| Formula | Space group | Case | Method | Remark | Result |
|---|---|---|---|---|---|
| reaction Al(N(CH3)2)3* → Al(N(CH3)2)2* + N(CH3)2* on Al/Ni-terminated NiAl(110) precovered with 3.0 (Cp) per nm² | - | slab cell with a surface area of 1.64 nm² | optB88-vdW//rev-vdW-DF2 | the same calculation in rev-vdW-DF2 missed its lab check on clean surfaces' barriers; the layer rearranges into a higher form than its reference, and a lower one may exist; it binds differently on the clean surface | ΔΔE_TS (covered − clean, each vs. gas phase) 1.59 eV |
| ordered Hf0.5Zr0.5O2 | Pc | Ga replacing Hf next to Ta replacing Hf, ordered phase of the alloy, minimum-energy defect configuration at each q | HSE06 | the supercell may bias an open shell's anisotropy; not checked against measurements | lowest principal value of the force dipole tensor at defect charge q = -1, Fermi level at the top of the valence band (positive when it dilates the crystal) -5.1 eV; P2 (principal elastic dipole components ordered P1 ≤ P2 ≤ P3, positive = expansive), q = -1, EF = E_VBM -4.1 eV; maximum eigenvalue of the elastic dipole tensor Pij for q = -1 and EF = E_VBM (positive = expansive) 2.7 eV |
| thermal ALD of Ir on Ir(100) from Ir(CH2CHCH2)3, then H2 | - | doses: 10 Pa for 2 s then 100 Pa for 10 s, with 5 s purges | a mean-field microkinetic model on rev-vdW-DF2 (worse than guessing on published processes) | this model missed its lab check; the model has no sink for the precursor's carbon, so any that stays limits growth; no growth of Ir, with solid C favoured; that may be false, as this functional puts deposition too far uphill | net per-cycle Ir growth at 100 °C 0.018 atoms/nm² |
| cubic GaSb | F-43m | (111) biaxial tension, equal in-plane strains, zero out-of-plane normal stress | r²SCAN | - | average in-plane true stress at 12% biaxial strain 8.39 GPa; average in-plane true stress at 14% biaxial strain 8.86 GPa; average in-plane true stress at 16% biaxial strain 9.18 GPa; average in-plane true stress at 18% biaxial strain 9.34 GPa; average in-plane true stress at 20% biaxial strain 9.37 GPa; average in-plane true stress at 22% biaxial strain 9.34 GPa |
| amorphous InGaZnO_x (In/Ga/Zn molar ratio 2/1/1) | - | O atom (neighbours In at 2.08 Å (which has 4 O), In at 2.20 Å (5 O), In at 2.22 Å (5 O), In at 2.23 Å (5 O); 2.3 Å from the defect) at an O vacancy (charge 0; the missing O was bonded to 3 In; nearest metals In at 1.7 Å, In at 1.9 Å, In at 2.3 Å, In at 3.1 Å and Ga at 3.3 Å), broadened by 1 eV, energy scale aligned to the experimental peak of ZnO | LAK with a full core hole on r²SCAN geometries | such values missed their lab check; a learned potential made the glass | photon energy at which the O K-edge absorption cross section first reaches 0.25 Mb 531.12 eV; center of gravity of the O K-edge absorption from 528 to 548 eV 538.23 eV; position of the 1st of 3 absorption peaks at the O K edge 533.5 eV; E_peak (O K-edge XAS, 2nd of 3 peaks) 537.9 eV; O K-edge XANES peak position (peak 3 of 3) 545.1 eV |
| a single Pd adatom at an A step (with a square microfacet) of Ni(111) | - | - | transition-state theory on RPBE | the same calculation in r2SCAN+rVV10 missed its lab check on barriers; the prefactor is assumed, and may be tenfold off | push-out rate per path for descending the step at 25 °C 21000 s⁻¹; push-out rate per path for descending the step at 100 °C 790000 s⁻¹; push-out rate per path for descending the step at 250 °C 5e+07 s⁻¹; push-out rate per path for descending the step at 400 °C 5e+08 s⁻¹ |
| amorphous InGaZnO_x (In/Ga/Zn molar ratio 5/1/3) | - | O atom (bonded to 4 In; 3.31 Å from the defect) at an O vacancy with one H 3.8 Å away (charge -1; as H on metal; the missing O was bonded to 1 Ga and 2 Zn; the metals nearest to the vacant site are In at 1.6 Å, In at 1.8 Å, Zn at 1.9 Å, Zn at 3.5 Å and In at 3.6 Å) | HSE06 on r²SCAN geometries | such values missed their lab check; a learned potential made the glass; it may ionize in a larger cell; metals trap two of the electrons, and in HSE06 such forms are almost never as stable as charge +1 | ¹⁷O QCC (C_Q) 2.83 MHz |
| amorphous Al3O3N | - | one Kr atom | transition-state theory on PBE0-D3(BJ) on r²SCAN+rVV10 geometries | not checked against measurements; a learned potential made the glass; uncertain by an order of magnitude or more; a real film may be far more permeable; in some cells a lower path may be missing, or what the saddle joins is unconfirmed, or the top is approximate, as no saddle converged, or the gas only turns or shifts at the saddle, or one of the path's saddles is unconfirmed, so the barrier may be too low | log10 of the permeation coefficient in mol/(m·s·Pa) (low-pressure limit, 25 °C, median of 5 cells) -121.6; log10 of the permeation coefficient in mol/(m·s·Pa) (low-pressure limit, 200 °C, median of 5 cells) -82.1; log10 of the permeation coefficient in mol/(m·s·Pa) (low-pressure limit, 400 °C, median of 5 cells) -62.0 |
| cubic diamond (C) | - | substitutional Mo atom, charge +1, spin 1/2, about C2v symmetry, nucleus: C with 3 C at 1.50 to 1.54 Å and 1 Mo at 1.86 Å, 1.86 Å from the atom with the most spin, mean of 2 alike | PBEsol on HSE06 geometries | - | isotropic ¹³C hyperfine coupling constant -10.3 MHz; axial component b of the carbon-13 hyperfine tensor (A∥ = a + 2b) -1.16 MHz; Voronoi spin population of the atom 0.019 electrons |
| N diffusion along the (10-12)[1-210] symmetric tilt grain boundary in hcp Ru | - | - | GGA-PBEsol | the same calculation in r2SCAN missed its lab check | ΔE for moving the solute from its most stable bulk Ru site to the segregation site (negative = downhill) -1.06 eV |
| N substituting for O near the a-Al2O3/a-InGa3Zn2O8 interface | - | 5.2 Å deep in the a-Al2O3 layer measured from interface 1, bonded to 4 Al | HSE06 | one site in one model | spin-only total magnetic moment of the supercell, charge state +5 0.00 Bohr magnetons; shortest bond length of the N atom, to O, charge state +5 1.192 Å; IAO charge on the nitrogen atom (q = +5) 0.36 e |
| Pt on Si's site near the interface of pseudomorphic Si0.75Ge0.25 on Si(001) | - | Si0.75Ge0.25 side of interface 1, depth 2.1 Å, 4 Si first neighbours | TASK | one site in one model | (0/-1) charge transition level above the VBM of Si0.75Ge0.25 0.53 eV |
| 4-atom Ni cluster on the clean buckled-dimer Si(100)-p(2×2) surface | - | - | r²SCAN+rVV10 | this method missed its lab check; reactions weren't searched for, so a lower one may exist | energy of a surface-bond-breaking form relative to the ground-state intact form -0.42 eV |
| gas-phase insertion Ti(CH3)2Cp2 + SiCl2 → Ti(SiCl2CH3)(CH3)Cp2 | - | - | PW6B95-D3(BJ)//ωB97X-D3(BJ) | the same calculation in ωB97M-V missed its lab check on activation energies | activation enthalpy at 298 K relative to the separated reactants on the singlet surface -22.0 kJ mol⁻¹ |
| alpha-quartz GeO2 | - | N replacing O next to P replacing Ge, charge 0, C1 symmetry, local vibrational mode: the 3rd highest of 7, shared by the defect's P and N, in a phonon gap | RPBE at r²SCAN's lattice | its lab check passed, but had no case like this | harmonic wavenumber ν̃ 703 cm-1 |
| 4H-SiC | - | Ge replacing Si next to O replacing C, 4H polytype, charge +1, spin 1/2, on the hexagonal site of C and the quasi-cubic site of Si, about Cs symmetry, nucleus: Si with 4 C at 1.86 to 1.89 Å, 2.96 Å from the atom with the most spin | DD-PBE0 on HSE06 geometries | the isotropic part lacks core polarization | ²⁹Si isotropic hyperfine coupling constant -16.4 MHz; axial component b of the ²⁹Si hyperfine tensor (A∥ = a + 2b) -1.66 MHz |
| slab model of the orthorhombic Pca21 HfO2 (101) surface (free-standing, 8 cation layers) | - | polar along c, peroxide formed by adding 1 O to each face of the 36 Å² cell | one-shot HSE06 on r²SCAN+rVV10 orbitals and geometries | not checked against measurements; the bare film is only metastable; it may have no barrier to the lower form; only metastable | ionisation energy minus that of the adsorbate-free film (taken from the bulk valence band edge, mean of both sides) 0.84 eV |
| non-crystalline In-Ga oxide of metal composition In:Ga = 2:1 | - | O atom (bonded to 3 In; 3.39 Å from the defect) at an O vacancy holding one H (charge -1; as H on metal; the missing O was bonded to 1 In and 2 Ga; nearest metals In at 1.5 Å, Ga at 2.1 Å, Ga at 2.1 Å, In at 3.2 Å and Ga at 3.4 Å) | r²SCAN | not checked against measurements; a learned potential made the glass; the structure isn't a minimum in HSE06; it may ionize in a larger cell; metals trap two of the electrons, and in HSE06 such forms are almost never as stable as charge +1; without the cell's charged background, about 0.2 eV higher per unit of positive charge; with the core hole its sign may differ | O 1s XPS binding energy shift (initial-state approximation) referenced to the mean of all O sites in the defect-free film -0.16 eV; initial-state O 1s core-level binding energy shift relative to the same atom in the defect-free structure -0.04 eV |
| A-type La2O3 | - | H interstitial next to the O self-interstitial, charge +1, at a 6-fold site of O, C1 symmetry, local vibrational mode: the 2nd highest of 4, a bend or wag of H across its bond to O | PBEsol at r²SCAN's lattice | - | harmonic wavenumber ν̃ 1132 cm-1 |
| cubic MgO | Fm-3m | N replacing O next to Ti replacing Mg, charge -1, spin 1, about C2 symmetry, nucleus: O with 5 Mg at 2.05 to 2.11 Å and 1 Ti at 2.20 Å, 2.2 Å from the atom with the most spin | DD-PBE0 on HSE06 geometries | - | isotropic part of the ¹⁷O hyperfine tensor 0.45 MHz; ¹⁷O anisotropic hfi parameter (A∥ − a)/2 -1.55 MHz; ¹⁷O CQ -0.51 MHz; Voronoi spin population of the atom 0.032 electrons |
| vacant Al site near the interface of SiO2 on both polar faces of Al0.25Ga0.75N | - | 0.6 Å into the Al0.25Ga0.75N from interface 1, the metal face, (0001), of Al0.25Ga0.75N against SiO2, at a site bonded to 3 N + 1 O | HISS | one site in one model; a broken-symmetry spin state; the same calculation in HSE06 missed its lab check | effective correlation energy U for defect charge q = -1 0.73 eV |
| polar orthorhombic (Pca21) HfO2 with La on 6.25% of the cation sites and compensating vacancies on 1.56% of the O sites, with the dopants filling adjacent cation planes in turn, normal to the polar phase's b axis | - | stress-free, Hf30La2O63 cell, single domain, axis 1 the long one and 3 along the polarization as counted from fluorite | GGA-PBEsol | not checked against measurements | stiffness coefficient C11 347 GPa; stiffness coefficient C22 368 GPa; stiffness coefficient C33 362 GPa; stiffness coefficient C23 126 GPa; stiffness coefficient C13 104 GPa; stiffness coefficient C12 138 GPa |
| bare Rh(111) substrate | - | ordered monolayer of the alcohol C8H18O (R-OH → RO* + ½ H2, R = octyl), coverage 4.6 molecules nm⁻², 2 per surface cell | BEEF-vdW on rev-vdW-DF2 geometries | not checked against measurements | reaction energy per molecule relative to the uncoated surface and gas-phase molecules (negative = favorable) -0.44 eV; work function of the surface without the monolayer 5.36 eV |
| adsorbate-free In2O3(111) in the bixbyite structure | - | C atom (bonded to 3 H and C; C-C 1.52 Å) of intact adsorbed iPrOH, adsorbate coverage of 0.56 per nm² | HSE06 ΔSCF on r²SCAN+rVV10 geometries | not checked against measurements | core-level C 1s binding-energy shift (relative to C bonded to 3 H and C in gaseous iPrOH, 1.52 Å from its heavy neighbour) -0.56 eV |
| bare AlN(10-10) | - | Cl atom (in Cl2HSi; bonded to Si) of reacted SiHCl3 (split into Cl2HSi (on Al and N) and Cl (on Al)), coverage 1.08 per nm² | PBEsol ΔSCF on r²SCAN+rVV10 geometries | not checked against measurements; other products may be lower | Cl 2p3/2 XPS chemical shift referenced to the Cl atom bonded to Si in the free SiHCl3 molecule -1.79 eV |
| extra rhodium atom in amorphous SiOₓ where x = 1.75 | - | +1 charge state, Fermi level at the middle of the gap, averaged over supercells using the most stable site in each | PBEsol on r²SCAN geometries | not checked against measurements; the glass is a bond-switching model | solution energy referenced to bulk Rh 2.77 eV; formation energy with μ_Rh set to the energy of an isolated Rh atom -3.90 eV |
| gas-phase reaction SiF4 + CH3C(O)OH → SiF3OC(CH3)(O) + HF | - | - | CCSD(T)//ωB97X-D3(BJ) | the same calculation in ωB97M-V missed its lab check on activation energies; the saddle lies below the separated products; part of the path wasn't followed, so the barrier may be higher | activation enthalpy at 298 K relative to the separated reactants on the singlet surface 46.1 kJ mol⁻¹ |
| free-standing ZrO2 slab (parent phase: monoclinic P21/c, orientation: (-111), cation layers: 6) | - | clean, 1 Sn-for-Zr substitution per surface cell of 44 Å², dopants in the second cation layer | PBEsol on r²SCAN+rVV10 geometries | the same calculation in r2SCAN+rVV10 missed its lab check | segregation energy from the film's middle (negative if favorable) -0.051 eV per Sn |
| one Sr atom on free-standing monolayer 1H-MoSe2 with a vacancy of one Mo and three of its Se neighbours (cut from the upper face) | - | - | HSE06+rVV10 on r²SCAN+rVV10 geometries | not checked against measurements; leaving the opening costs more | permeation barrier through the sheet from the upper side, relative to the adsorption site where the atom lands 0.85 eV; Ea for penetration of the sheet from below, from the landing site 1.08 eV; ΔE‡ for passage through the sheet from the most stable site 1.26 eV |
| zinc-blende GaAs | F-43m | B replacing Ga next to Cu replacing Ga, charge -1, Cs symmetry, local vibrational mode: the highest of 3 | RPBE at r²SCAN's lattice | - | vibrational wavenumber in the harmonic approximation using a cell with 64 sites and a single k point 549 cm-1 |
| β-Si3N4(0001) with 6.0 OH and 6.0 NH per nm² | - | ordered monolayer of the aminosilane C11H19NSi (O-H* + R-SiMe2(NMe2) → O-SiMe2R* + HNMe2, R = benzyl), 2 molecules per nm², 1 per cell | rev-vdW-DF2 | - | average number of bonds to the surface 1 per molecule; Si(molecule)–O(surface) bond length 1.68 Å |
| cubic ordered AlSb0.75As0.25 | P-43m | vanadium replacing Al, chemically ordered alloy | HSE06 | this method missed its lab check on levels | zero-phonon transition energy for hole capture by the q = -1 defect 0.88 eV; reorganization energy for hole capture by the q = -1 defect 0.16 eV; average phonon energy ⟨ħω⟩ for hole trapping at a defect of charge -1 25 meV; Huang–Rhys factor S (lower bound, hole capture, q = -1) 6.3; crossing-point barrier for nonradiative multiphonon hole capture by the center in charge state -1 0.83 eV; emission peak energy for radiative hole capture in charge state -1 0.72 eV |